Relaxed structures from a DFT study of these cases:
- an O vacancy with added 2 H near the interface of amorphous HfO2 on amorphous SiO2
- an O vacancy near the interface of amorphous HfO2 on amorphous SiO2

They can include metastable forms and reference structures, such as a clean host or a free molecule. Learned potentials proposed many of the starting structures, and made any amorphous part.

A periodic cell (H2Hf40O149Si35, charge +1, net moment 1 μB), relaxed in r2SCAN:
226
Lattice="11 0 0 0 11 0 0 0 24.3671" pbc="T T T"
O 7.043 3.691 0.142
Hf 8.02 7.373 0.147
Si 8 2.369 0.202
Hf 3.296 10.765 0.222
O 1.197 3.284 0.625
O 0.79 8.713 0.559
O 7.029 1.247 0.935
Hf 4.324 7.609 0.898
O 9.319 2.794 1.093
Hf 10.562 4.635 1.126
O 6.234 8.043 1.242
O 1.616 0.269 1.291
O 9.034 8.711 1.412
Hf 10.809 10.364 1.364
O 8.718 5.828 1.476
Hf 7.259 10.092 1.485
O 3.967 0.891 1.883
O 3.419 9.275 1.877
O 9.026 0.139 2.007
Hf 2.221 2.094 2.099
O 0.641 5.845 2.309
O 4.134 3.376 2.522
O 3.432 6.712 2.487
Hf 5.645 1.961 2.686
O 5.83 10.806 2.933
O 0.185 1.444 2.959
O 7.376 3 2.982
O 0.204 9.124 3.01
Hf 9.239 1.88 3.118
O 9.806 4.121 3.231
Hf 7.882 4.965 3.186
Hf 1.639 7.642 3.239
O 7.542 9.151 3.315
Hf 9.326 8.283 3.424
Hf 3.732 10.447 3.496
O 1.563 3.458 3.561
O 5.962 5.493 3.618
Hf 3.992 5.086 3.665
O 2.531 0.97 3.931
Hf 0.349 5.005 4.31
O 8.334 6.656 4.303
O 8.181 0.594 4.385
O 10.916 7.106 4.418
O 2.766 8.755 4.479
O 5.354 1.721 4.621
O 2.18 5.965 4.627
Hf 6.675 10.118 4.855
Hf 1.093 1.875 5.011
O 10.002 2.309 5.184
O 4.684 10.205 5.231
O 3.859 3.903 5.332
O 9.269 9.073 5.335
O 7.636 4.424 5.421
O 6.156 8.189 5.449
O 4.487 6.312 5.571
O 0.279 0.1 5.708
Hf 6.561 6.234 5.682
O 1.281 3.848 5.863
O 10.197 5.281 6.017
Hf 9.196 0.314 6.106
Hf 4.148 8.403 6.14
Hf 9.862 7.307 6.242
Hf 4.468 2.213 6.338
O 2.446 1.634 6.607
Hf 9.063 3.611 6.556
Hf 2.84 5.224 6.608
O 7.293 10.657 6.709
O 8.066 6.784 7.041
O 0.507 8.037 7.123
O 8.408 1.825 7.183
Hf 0.822 10.074 7.307
O 2.777 9.728 7.378
O 4.897 0.586 7.543
O 3.241 7.043 7.501
O 5.945 2.905 7.579
O 0.088 3.147 7.804
O 9.788 10.292 7.796
O 3.453 3.705 7.931
O 5.111 8.786 7.897
O 1.295 5.54 7.974
O 5.857 5.776 8.05
Hf 6.775 0.999 8.243
Hf 1.88 2.258 8.498
O 8.845 4.257 8.466
O 0.831 0.546 8.696
Hf 1.71 7.432 8.803
Hf 7.809 6.049 8.94
Hf 4.057 10.344 8.961
Hf 5.137 4.019 9.238
Hf 10.848 4.669 9.185
O 9.828 6.527 9.177
Hf 4.925 7.375 9.313
O 3.335 1.28 9.495
O 0.459 8.966 9.556
O 6.12 10.476 9.599
O 8.454 1.152 9.668
O 3.21 8.498 9.678
O 6.967 7.625 9.771
Hf 10.075 10.845 9.765
O 3.819 5.795 9.917
O 5.985 2.224 10.042
O 1.386 3.525 10.21
O 6.897 4.648 10.184
O 1.07 6.248 10.443
Hf 7.983 2.931 10.606
O 9.079 9.282 10.659
O 9.867 3.708 10.842
Hf 10.409 7.687 10.852
O 3.994 3.644 10.992
Hf 7.068 9.365 11.002
O 10.858 0.894 11.189
O 3.902 10.589 11.243
O 5.15 8.334 11.252
Hf 4.191 1.675 11.401
Hf 2.604 5.073 11.439
O 8.961 6.632 11.821
Hf 0.291 2.636 11.881
Si 4.196 9.294 12.169
O 7.37 10.902 12.167
O 2.401 1.938 12.378
O 7.861 2.446 12.463
O 0.386 7.843 12.516
O 5.437 1.573 12.888
O 1.038 4.376 12.922
O 7.252 8.189 12.941
O 3.461 5.924 12.988
O 2.962 8.648 12.974
Si 6.999 1.19 13.062
Si 8.392 7.035 13.262
O 5.231 9.739 13.369
O 1.787 10.78 13.713
Si 1.821 1.368 13.829
O 0.338 1.981 13.781
O 7.723 5.838 14.105
Si 0.06 7.577 14.068
Si 6.166 8.661 14.123
O 9.459 7.788 14.224
O 9.66 4.139 14.256
Si 2.261 9.359 14.267
Si 0.256 4.549 14.394
Si 4.289 6.071 14.365
O 5.349 7.314 14.396
O 7.373 0.913 14.603
O 5.027 4.641 14.583
O 0.418 6.128 14.628
O 0.979 8.604 14.881
O 2.784 1.832 15.015
Si 8.413 4.763 15.117
O 7.049 9.344 15.278
O 3.288 9.517 15.512
O 7.211 3.837 15.717
O 3.444 6.356 15.739
O 0.785 3.899 15.772
Si 7.495 10.847 15.794
Si 5.599 3.982 15.956
O 4.918 2.559 16.297
O 9.14 5.464 16.38
O 8.995 10.949 16.405
Si 3.439 1.95 16.492
H 1.255 10.534 16.553
O 0.127 1.531 16.817
Si 2.62 10.154 16.871
O 6.457 0.197 16.967
Si 0.842 2.98 17.097
O 3.476 0.502 17.205
O 5.125 4.955 17.183
Si 4.187 6.291 17.191
O 2.432 2.848 17.396
Si 9.872 0.751 17.506
O 5.223 7.51 17.48
Si 8.907 5.813 17.934
O 2.561 9.07 18.043
O 7.591 6.685 18.064
H 4.641 9.773 18.095
Si 5.922 10.383 18.249
O 9.032 1.912 18.292
O 0.093 3.553 18.429
O 3.089 6.458 18.372
O 10.169 6.646 18.483
Si 6.413 7.599 18.585
O 6.92 9.134 18.608
O 10.351 10.699 18.646
O 8.666 4.469 18.794
Si 9.629 3.214 19.072
Si 2.64 7.859 19.092
O 5.915 0.396 19.494
O 1.212 7.648 19.75
Si 10.663 7.288 19.873
O 5.938 7.098 20.062
Si 9.853 10.265 20.129
O 9.862 8.654 20.233
O 3.668 8.333 20.262
O 8.374 10.816 20.446
Si 6.967 0.565 20.684
O 9.64 2.963 20.688
O 7.169 2.147 20.857
O 10.455 6.203 21.071
Si 4.772 7.511 21.115
O 10.867 10.936 21.206
Si 8.34 2.902 21.659
O 3.992 6.229 21.719
O 6.286 10.966 22.019
O 7.79 4.364 22.073
O 5.443 8.454 22.277
Si 10.643 6.586 22.636
O 1.008 7.522 22.611
Si 0.394 0.353 22.66
O 0.949 1.893 22.651
O 2.567 4.119 22.807
O 5.181 4.177 22.764
Si 3.868 5.123 22.908
Si 6.127 9.732 23.011
O 1.704 10.303 22.972
O 8.552 2.076 23.061
O 9.391 7.435 23.143
Si 6.664 4.625 23.218
Si 1.578 8.685 23.539
Si 1.946 2.818 23.551
O 6.715 6.158 23.642
O 10.771 5.336 23.678
O 3.175 8.626 23.842
O 7.502 9.363 23.798
O 10.411 0.03 23.873
O 3.075 1.807 24.137
O 3.887 5.926 24.305
O 5.246 10.262 24.292

A periodic cell (H2Hf40O149Si35, charge +2), relaxed in r2SCAN:
226
Lattice="11 0 0 0 11 0 0 0 24.3671" pbc="T T T"
Hf 8.064 7.349 0.131
Si 8.129 2.289 0.237
O 6.983 3.453 0.155
Hf 3.306 10.678 0.221
O 1.252 3.311 0.548
O 0.936 8.53 0.534
Hf 4.335 7.522 0.838
O 7.407 1.053 1.073
O 9.364 2.878 1.143
Hf 10.608 4.636 1.122
Hf 10.832 10.181 1.213
O 1.607 0.223 1.336
O 6.229 8.037 1.258
O 8.993 8.873 1.383
O 8.781 5.918 1.529
Hf 7.076 9.957 1.47
O 4.027 0.865 1.83
O 3.484 9.252 1.81
Hf 2.374 2.092 1.935
O 0.666 5.811 2.321
O 9.793 0.342 2.406
O 3.471 6.672 2.428
O 4.107 3.357 2.578
Hf 5.654 1.942 2.795
O 0.413 2.11 2.905
O 0.238 9.008 2.915
O 5.762 10.78 2.948
O 7.344 3.068 2.976
Hf 9.173 2.01 3.207
Hf 7.907 5.06 3.248
Hf 1.644 7.555 3.165
O 9.775 4.183 3.312
O 7.57 9.239 3.318
O 1.24 3.275 3.355
Hf 9.356 8.355 3.453
Hf 3.649 10.423 3.488
O 6.005 5.579 3.641
Hf 4.072 5.139 3.714
O 2.527 1.043 3.888
O 8.069 0.69 4.372
Hf 0.297 5.05 4.412
O 8.374 6.736 4.356
O 2.754 8.722 4.407
O 2.199 5.908 4.522
O 10.934 7.116 4.451
O 5.378 1.717 4.682
Hf 6.606 10.146 4.877
Hf 1.182 1.922 5.139
O 10.027 2.292 5.172
O 4.609 10.218 5.213
O 3.865 3.869 5.297
O 9.32 9.149 5.316
O 6.109 8.199 5.421
O 7.66 4.477 5.459
O 4.473 6.279 5.575
O 0.307 0.146 5.729
O 1.286 3.89 5.762
Hf 6.547 6.257 5.785
Hf 9.19 0.318 6.061
O 10.162 5.329 6.096
Hf 4.091 8.396 6.133
Hf 9.828 7.336 6.268
Hf 4.472 2.248 6.41
Hf 9.078 3.602 6.627
Hf 2.771 5.156 6.593
O 2.452 1.654 6.676
O 7.283 10.651 6.695
O 8.382 1.819 7.148
O 8.039 6.883 7.09
O 0.484 8.034 7.127
O 2.766 9.753 7.335
Hf 0.804 10.065 7.331
O 3.136 7.037 7.417
O 4.899 0.586 7.537
O 5.956 2.923 7.605
O 9.765 10.35 7.781
O 3.452 3.699 7.922
O 5.073 8.765 7.873
O 10.991 3.075 7.951
O 1.28 5.482 8.01
O 5.868 5.802 8.026
Hf 6.774 1 8.255
O 8.776 4.269 8.491
Hf 1.815 2.268 8.575
O 0.856 0.511 8.732
Hf 1.682 7.395 8.798
Hf 7.804 6.084 8.984
Hf 4.03 10.354 8.952
Hf 10.813 4.646 9.22
O 9.824 6.534 9.162
Hf 5.12 4.038 9.261
Hf 4.905 7.39 9.325
O 3.332 1.29 9.494
O 0.438 8.964 9.527
O 3.18 8.496 9.636
O 6.09 10.476 9.588
O 8.43 1.181 9.665
O 6.935 7.652 9.781
Hf 10.049 10.875 9.765
O 3.796 5.801 9.888
O 5.968 2.239 10.049
O 6.856 4.686 10.209
O 1.365 3.532 10.26
O 1.054 6.257 10.465
Hf 7.946 2.958 10.622
O 9.058 9.306 10.646
Hf 10.398 7.709 10.842
O 9.827 3.733 10.882
O 3.975 3.655 10.991
Hf 7.045 9.382 11.01
O 10.835 0.93 11.178
O 5.11 8.344 11.243
O 3.866 10.591 11.24
Hf 4.153 1.68 11.411
Hf 2.576 5.08 11.449
O 8.933 6.639 11.772
Hf 0.244 2.655 11.931
Si 4.165 9.302 12.173
O 7.349 10.927 12.156
O 2.373 1.954 12.387
O 7.827 2.467 12.476
O 0.355 7.868 12.513
O 5.404 1.576 12.889
O 1.039 4.387 12.941
O 7.227 8.179 12.908
O 3.449 5.939 12.977
O 2.939 8.647 12.984
Si 6.967 1.204 13.064
Si 8.366 7.021 13.223
O 5.218 9.738 13.36
O 1.796 10.79 13.713
Si 1.812 1.375 13.842
O 0.32 1.97 13.809
O 7.704 5.811 14.053
Si 0.028 7.595 14.064
Si 6.155 8.652 14.105
O 9.663 4.145 14.235
O 9.422 7.77 14.199
Si 2.236 9.362 14.275
Si 0.252 4.576 14.407
Si 4.275 6.073 14.355
O 5.347 7.304 14.384
O 7.338 0.915 14.599
O 4.997 4.634 14.572
O 0.409 6.154 14.632
O 0.93 8.636 14.877
O 2.776 1.845 15.023
Si 8.394 4.751 15.082
O 7.063 9.326 15.241
O 3.258 9.502 15.525
O 7.193 3.825 15.683
O 3.434 6.373 15.729
O 0.777 3.917 15.779
Si 7.435 10.837 15.78
Si 5.586 3.994 15.946
O 4.894 2.587 16.328
O 9.109 5.452 16.351
O 8.909 10.975 16.439
Si 3.424 1.955 16.504
H 1.239 10.551 16.572
O 0.069 1.552 16.807
O 6.314 0.134 16.888
Si 2.604 10.16 16.879
Si 0.814 2.985 17.096
O 3.476 0.498 17.201
O 5.157 5.007 17.159
Si 4.201 6.33 17.169
O 2.396 2.828 17.41
O 5.218 7.573 17.444
Si 9.827 0.765 17.509
Si 8.882 5.812 17.903
O 7.596 6.73 18.023
O 2.558 9.088 18.066
O 9.011 1.911 18.343
Si 5.905 10.43 18.274
O 0.065 3.573 18.422
O 3.115 6.475 18.365
O 10.164 6.619 18.449
H 4.593 9.866 18.361
Si 6.417 7.644 18.542
O 6.918 9.181 18.607
O 10.334 10.682 18.609
O 8.631 4.481 18.786
Si 9.609 3.237 19.076
Si 2.632 7.857 19.089
O 6.082 0.543 19.418
O 1.199 7.617 19.727
Si 10.651 7.26 19.836
O 5.937 7.116 20.009
Si 9.886 10.234 20.096
O 9.847 8.624 20.202
O 3.635 8.314 20.295
O 8.453 10.839 20.514
Si 7.037 0.582 20.689
O 9.665 3.007 20.699
O 7.209 2.144 21.011
O 10.431 6.178 21.045
Si 4.773 7.472 21.073
O 10.979 10.855 21.131
O 4.031 6.154 21.648
Si 8.423 2.905 21.729
O 6.264 10.873 21.923
O 7.865 4.35 22.208
O 5.457 8.358 22.282
O 1.052 7.457 22.538
Si 0.431 0.278 22.6
O 0.976 1.819 22.62
Si 10.671 6.542 22.601
O 2.605 4.039 22.694
O 5.216 4.135 22.766
Si 3.887 5.062 22.835
Si 6.134 9.673 22.951
O 1.738 10.235 22.985
O 8.725 2.06 23.108
O 9.446 7.415 23.159
Si 6.68 4.521 23.31
Si 1.956 2.787 23.483
Si 1.661 8.585 23.477
O 10.792 5.309 23.663
O 6.736 6.033 23.841
O 3.259 8.574 23.769
O 7.486 9.284 23.757
O 10.404 10.921 23.771
O 3.059 1.779 24.157
O 3.846 5.869 24.232
O 5.289 10.267 24.254

A periodic cell (H2Hf40O149Si35, charge +3, net moment 1 μB), relaxed in r2SCAN:
226
Lattice="11 0 0 0 11 0 0 0 24.3671" pbc="T T T"
Hf 8.007 7.391 0.148
Si 8.064 2.382 0.194
O 7.116 3.712 0.173
Hf 3.298 10.827 0.171
O 0.743 8.811 0.546
O 1.215 3.311 0.565
Hf 4.299 7.679 0.834
O 7.072 1.258 0.896
O 9.375 2.789 1.092
Hf 10.616 4.658 1.131
O 6.215 8.114 1.176
O 1.653 0.336 1.256
O 8.997 8.724 1.402
O 8.733 5.865 1.473
Hf 7.275 10.111 1.471
Hf 10.845 10.474 1.455
O 4.016 0.936 1.813
O 3.442 9.331 1.838
Hf 2.272 2.157 2.05
O 9.007 0.142 2.069
O 0.677 5.896 2.274
O 3.474 6.754 2.438
O 4.181 3.424 2.484
Hf 5.678 1.993 2.633
O 0.17 1.371 2.949
O 5.85 10.823 2.918
O 7.402 3.031 2.967
O 0.21 9.134 3.014
Hf 9.246 1.899 3.134
O 9.836 4.152 3.224
Hf 7.929 4.992 3.174
Hf 1.649 7.645 3.218
O 7.529 9.143 3.313
O 1.52 3.472 3.39
Hf 9.332 8.301 3.413
Hf 3.767 10.489 3.472
Hf 4.047 5.146 3.63
O 6.015 5.534 3.612
O 2.589 1.041 3.891
Hf 0.414 4.994 4.325
O 8.365 6.67 4.335
O 8.172 0.619 4.416
O 10.935 7.108 4.409
O 2.811 8.781 4.446
O 5.384 1.726 4.572
O 2.224 5.997 4.573
Hf 6.694 10.126 4.851
Hf 1.138 1.973 4.963
O 10.014 2.332 5.178
O 3.932 3.904 5.283
O 9.279 9.107 5.33
O 4.698 10.241 5.253
O 7.642 4.415 5.464
O 4.509 6.308 5.546
O 6.162 8.201 5.466
O 0.314 0.17 5.699
Hf 6.58 6.235 5.681
O 1.322 3.869 5.803
O 10.211 5.285 6.036
Hf 9.237 0.335 6.093
Hf 4.149 8.381 6.111
Hf 4.474 2.234 6.245
Hf 9.864 7.299 6.213
O 2.489 1.624 6.574
Hf 9.098 3.623 6.557
Hf 2.807 5.155 6.559
O 7.291 10.655 6.743
O 8.088 6.783 7.06
O 0.504 8.044 7.117
O 8.435 1.826 7.192
Hf 0.866 10.082 7.238
O 2.806 9.666 7.376
O 4.884 0.516 7.537
O 3.248 6.999 7.48
O 5.925 2.778 7.598
O 9.866 10.339 7.8
O 3.483 3.684 7.906
O 5.115 8.762 7.908
O 0.111 3.01 8.021
O 1.311 5.494 7.997
O 5.892 5.728 8.044
Hf 6.866 0.964 8.281
Hf 1.914 2.227 8.459
O 8.88 4.208 8.514
O 1.018 0.431 8.74
Hf 1.704 7.391 8.756
Hf 7.866 6.02 8.943
Hf 4.028 10.219 9.006
Hf 5.175 3.97 9.235
Hf 10.909 4.603 9.227
O 9.877 6.484 9.213
Hf 4.956 7.304 9.281
O 3.539 1.242 9.404
O 0.485 8.922 9.607
O 6.124 10.441 9.612
O 8.52 1.103 9.668
O 3.22 8.408 9.697
O 6.974 7.582 9.759
Hf 10.187 10.782 9.778
O 3.891 5.713 9.921
O 6.078 2.186 10.065
O 6.933 4.615 10.175
O 1.492 3.477 10.291
Hf 8.091 2.931 10.547
O 1.138 6.216 10.462
O 9.131 9.246 10.662
O 9.962 3.688 10.919
Hf 10.468 7.634 10.874
O 4.059 3.565 10.995
Hf 7.11 9.309 10.958
O 10.942 0.87 11.208
O 5.174 8.308 11.26
O 3.869 10.54 11.275
Hf 4.34 1.617 11.386
Hf 2.664 5.024 11.4
O 8.945 6.626 11.782
Hf 0.389 2.599 11.914
O 7.374 10.831 12.148
Si 4.204 9.239 12.181
O 7.979 2.405 12.404
O 2.569 1.859 12.473
O 0.406 7.724 12.594
O 5.544 1.554 12.918
Si 7.115 1.166 12.998
O 1.077 4.335 13
O 3.539 5.866 12.963
O 7.249 8.145 12.981
O 2.986 8.543 13.008
Si 8.381 6.965 13.232
O 5.192 9.688 13.426
O 0.483 1.932 13.85
O 1.805 10.668 13.759
Si 1.928 1.256 13.855
O 7.749 5.683 13.982
Si 0.041 7.468 14.133
Si 6.168 8.624 14.143
O 9.437 7.674 14.247
Si 4.318 6.017 14.346
Si 2.227 9.226 14.262
O 7.605 0.882 14.513
O 9.747 4.046 14.51
Si 0.349 4.473 14.484
O 5.369 7.267 14.484
O 5.065 4.595 14.623
O 0.431 6.054 14.766
O 0.954 8.53 14.952
Si 8.431 4.769 15.142
O 2.906 1.455 15.164
O 7.002 9.364 15.324
O 3.252 9.35 15.586
O 3.376 6.238 15.691
Si 7.591 10.848 15.715
O 1.038 3.804 15.812
O 7.25 3.838 15.804
Si 5.65 3.987 15.997
O 8.95 5.726 16.335
O 4.972 2.555 16.376
O 9.022 10.852 16.466
Si 3.562 1.868 16.551
O 6.562 0.458 16.816
O 0.122 1.466 16.803
Si 2.834 10.127 16.896
H 1.552 10.797 16.905
Si 0.874 2.876 17.121
Si 4.084 6.2 17.143
O 5.085 4.922 17.228
O 4.032 0.272 17.319
O 5.027 7.478 17.388
Si 9.834 0.775 17.522
O 2.447 2.492 17.524
Si 8.753 6.032 17.893
Si 5.694 10.921 18.003
O 7.539 7.092 18.067
O 8.974 2.003 18.177
O 2.962 6.404 18.336
O 2.911 9.198 18.323
O 0.06 3.558 18.36
O 6.055 9.419 18.394
O 10.056 6.771 18.469
Si 6.171 7.792 18.48
O 8.585 4.609 18.66
O 10.354 10.802 18.714
Si 9.538 3.329 18.965
H 3.149 9.763 19.084
Si 2.576 7.669 19.239
O 5.683 0.732 19.363
O 1.067 7.829 19.582
Si 10.53 7.383 19.871
O 5.85 7.294 19.983
Si 9.689 10.349 20.131
O 8.131 10.81 20.103
O 9.736 8.738 20.251
O 3.502 8.205 20.434
Si 6.806 0.613 20.566
O 9.511 3.072 20.574
O 7.099 2.141 20.889
O 10.461 6.272 21.04
Si 4.772 7.462 21.184
O 10.515 0.057 21.313
Si 8.28 2.953 21.634
O 4.109 6.073 21.627
O 6.135 10.813 21.78
O 7.682 4.391 22.048
O 5.406 8.377 22.355
O 0.862 1.94 22.603
Si 10.623 6.622 22.636
O 0.968 7.587 22.586
Si 0.25 0.424 22.705
O 2.532 4.125 22.723
O 5.143 4.114 22.927
Si 3.845 5.086 22.914
O 1.558 10.355 22.878
O 8.579 2.137 23.02
Si 6.112 9.729 22.97
O 9.336 7.441 23.096
Si 6.635 4.624 23.28
Si 1.909 2.83 23.482
Si 1.504 8.776 23.518
O 10.771 5.371 23.662
O 6.667 6.161 23.686
O 7.504 9.411 23.726
O 3.114 8.738 23.79
O 10.351 0.148 23.983
O 3.064 1.819 24.009
O 3.78 6.023 24.212
O 5.241 10.338 24.199

A periodic cell (H2Hf40O149Si35, charge +4), relaxed in r2SCAN:
226
Lattice="11 0 0 0 11 0 0 0 24.3671" pbc="T T T"
Hf 7.969 7.411 0.09
Si 8 2.375 0.178
O 7.051 3.709 0.162
Hf 3.228 10.815 0.195
O 0.671 8.744 0.481
O 1.168 3.309 0.646
O 7.025 1.247 0.902
Hf 4.245 7.647 0.903
O 9.322 2.802 1.065
Hf 10.535 4.677 1.084
O 6.165 8.098 1.212
O 1.558 0.3 1.289
O 8.695 5.829 1.368
O 8.96 8.708 1.414
Hf 10.773 10.366 1.362
Hf 7.236 10.114 1.483
O 3.906 0.911 1.872
O 3.337 9.279 1.889
O 9.006 0.145 2.052
Hf 2.157 2.114 2.133
O 0.594 5.85 2.354
O 4.081 3.376 2.531
O 3.371 6.716 2.515
Hf 5.61 1.972 2.648
O 7.346 2.997 2.935
O 5.786 10.836 2.913
O 0.181 1.491 2.997
Hf 7.816 4.969 3.03
O 0.186 9.105 2.998
Hf 9.231 1.909 3.109
O 9.747 4.157 3.195
Hf 1.615 7.655 3.302
O 7.528 9.229 3.348
Hf 9.287 8.311 3.435
O 5.907 5.511 3.529
Hf 3.695 10.457 3.488
O 1.558 3.477 3.685
Hf 3.948 5.08 3.66
O 2.511 0.978 3.948
O 8.25 6.662 4.164
Hf 0.288 5.001 4.301
O 8.185 0.654 4.425
O 10.889 7.122 4.463
O 2.757 8.759 4.529
O 5.403 1.732 4.616
O 2.137 5.919 4.72
Hf 6.639 10.23 4.85
Hf 1.101 1.891 5.045
O 10 2.396 5.173
O 4.641 10.268 5.249
O 7.523 4.439 5.349
O 3.864 3.921 5.371
O 6.15 8.281 5.438
O 9.266 9.065 5.374
Hf 6.591 6.316 5.53
O 4.508 6.361 5.554
O 0.268 0.135 5.736
O 10.132 5.298 5.981
Hf 9.194 0.336 6.138
O 1.176 3.78 6.192
Hf 4.181 8.451 6.153
Hf 4.543 2.237 6.328
Hf 9.91 7.356 6.29
Hf 8.945 3.667 6.448
O 2.521 1.615 6.621
Hf 2.909 5.286 6.629
O 7.296 10.711 6.727
O 8.063 6.764 6.987
O 0.536 8.155 7.15
O 8.48 1.864 7.232
O 0.387 3.343 7.375
Hf 0.834 10.186 7.365
O 2.767 9.718 7.511
O 4.93 0.632 7.6
O 6.007 2.929 7.622
O 3.354 7.059 7.574
O 1.306 5.683 7.901
O 5.155 8.83 7.917
O 9.811 10.336 7.863
O 3.51 3.754 7.98
O 5.875 5.771 8.143
Hf 6.83 1.027 8.273
O 9.023 4.301 8.396
Hf 2.075 2.25 8.527
O 0.778 0.722 8.735
Hf 1.774 7.568 8.783
Hf 7.85 6.054 8.904
Hf 4.152 10.346 9.007
Hf 10.938 4.806 9.103
O 9.887 6.611 9.142
Hf 5.186 4.05 9.297
Hf 4.986 7.382 9.313
O 3.397 1.28 9.573
O 0.517 9.057 9.632
O 6.226 10.474 9.603
O 8.499 1.178 9.715
O 7.026 7.635 9.751
O 3.281 8.515 9.757
Hf 10.12 10.885 9.847
O 3.93 5.801 9.998
O 6.011 2.249 10.133
O 1.396 3.527 10.092
O 7.009 4.635 10.168
O 1.132 6.274 10.372
Hf 8.069 2.945 10.645
O 9.147 9.308 10.742
O 9.952 3.757 10.82
Hf 10.466 7.698 10.872
Hf 7.122 9.344 10.996
O 3.954 3.655 11.086
O 10.848 0.926 11.344
O 5.213 8.33 11.305
O 4.068 10.627 11.277
Hf 4.299 1.702 11.485
Hf 2.676 5.185 11.497
O 8.943 6.647 11.72
Hf 0.403 2.709 11.78
Si 4.237 9.306 12.189
O 7.322 10.862 12.209
O 2.471 1.794 12.474
O 7.945 2.429 12.487
O 0.464 7.574 12.542
O 1.173 4.388 12.866
O 2.87 8.826 12.902
O 5.509 1.615 13.01
O 3.579 6.058 13.046
O 7.258 8.093 13.025
Si 7.069 1.189 13.081
Si 8.41 6.908 13.206
O 5.205 9.643 13.479
Si 1.802 1.335 13.9
O 0.497 2.316 13.894
O 7.765 5.616 13.929
O 1.389 10.784 13.863
Si 0.113 7.303 14.094
O 9.506 7.566 14.198
Si 6.223 8.632 14.183
Si 2.085 9.375 14.216
Si 0.396 4.236 14.446
O 9.742 3.99 14.533
Si 4.322 6.048 14.457
O 7.547 0.894 14.59
O 5.056 4.616 14.655
O 0.472 5.872 14.686
O 5.415 7.305 14.734
O 0.985 8.414 14.883
O 2.837 1.46 15.149
Si 8.434 4.734 15.133
O 7.045 9.357 15.37
O 3.175 9.569 15.434
O 7.24 3.803 15.784
O 3.393 6.207 15.816
Si 7.599 10.858 15.791
O 1.098 3.801 15.879
Si 5.639 3.88 15.98
O 4.983 2.424 16.249
O 8.876 5.742 16.319
H 5.488 7.437 16.366
Si 3.57 1.759 16.538
O 9.061 10.878 16.459
O 0.164 1.466 16.806
O 6.588 0.394 16.932
Si 2.795 9.996 16.932
H 1.548 10.72 17.069
Si 0.947 2.85 17.172
O 4.031 0.198 17.301
O 5.026 4.706 17.28
Si 4.044 5.984 17.276
O 5.233 7.216 17.314
Si 9.876 0.782 17.53
O 2.519 2.445 17.544
Si 8.84 6.02 17.895
O 3.01 8.84 17.982
Si 5.613 10.843 18.037
O 9.026 2.009 18.195
O 7.653 7.107 18.188
O 5.974 9.304 18.338
O 0.144 3.516 18.427
O 10.169 6.752 18.403
O 3.147 6.33 18.553
Si 6.264 7.742 18.582
O 8.677 4.605 18.664
O 10.359 10.79 18.712
Si 9.608 3.315 18.998
Si 2.663 7.791 19.171
O 5.649 0.607 19.419
O 1.145 7.819 19.563
Si 10.622 7.373 19.819
O 5.786 7.19 19.996
Si 9.703 10.313 20.118
O 8.126 10.732 20.125
O 9.784 8.704 20.213
O 3.535 8.314 20.421
Si 6.817 0.58 20.572
O 9.541 3.072 20.609
O 7.134 2.124 20.799
O 10.473 6.26 20.991
Si 4.702 7.504 21.2
O 10.533 0.04 21.293
Si 8.266 2.935 21.612
O 4.008 6.156 21.714
O 6.176 10.894 21.871
O 7.655 4.368 22.032
O 5.421 8.416 22.328
O 0.966 7.579 22.531
Si 10.62 6.618 22.581
Si 0.24 0.416 22.69
O 0.824 1.945 22.66
O 2.491 4.133 22.805
O 5.105 4.138 22.881
O 1.56 10.356 22.913
O 8.509 2.114 23.01
Si 3.804 5.103 22.951
Si 6.07 9.761 22.996
O 9.328 7.426 23.069
Si 6.6 4.623 23.248
Si 1.869 2.832 23.546
Si 1.495 8.746 23.485
O 10.777 5.378 23.633
O 6.65 6.162 23.653
O 3.091 8.7 23.825
O 7.458 9.42 23.768
O 10.3 0.11 23.936
O 3.009 1.805 24.073
O 5.179 10.334 24.234
O 3.785 5.978 24.302
